Computed values

crystal	system	method	remark	result
hydrogen-terminated germanium (111) with one Ge-H bond per top-layer atom	etch step (*Ge)GeF3 + HCl(g) → *GeH + GeClF3(g) (HCl breaking the last Ge-Ge back bond; once the site has reacted with 2 HF), 1.25 nm² supercell	transition-state theory on HSE06-D3(BJ)//r²SCAN+rVV10 with a ωB97M-V cluster correction	r2SCAN+rVV10 missed its lab check on barriers; its electronic state is in doubt	log10 reaction rate (s⁻¹ per free site, from gas, 1 Torr, 25 °C) -37.8; log10 reaction rate (s⁻¹ per free site, from gas, 1 Torr, 250 °C) -20.2; log10 reaction rate (s⁻¹ per free site, from gas, 1 Torr, 600 °C) -10.7; log10 of the rate constant in s⁻¹ for reaction from the adsorbed state at 25 °C -33.2; log10 of the rate constant in s⁻¹ for reaction from the adsorbed state at 250 °C -13.6; log10 of the rate constant in s⁻¹ for reaction from the adsorbed state at 600 °C -3.2
in-plane Re diffusion at the Rh(111)/TiN(111) coincidence interface (Ti-terminated TiN)	coincidence-site match of 16:13 surface cells, θ = 13.9°, TiN strain -0.4%, -0.4%	r²SCAN	this method missed its lab check; an idealized interface; metastable, as the host can rebuild around the defect; not relaxed in its magnetic state	E_seg relative to the most stable bulk Rh site (negative = bound) 0.24 eV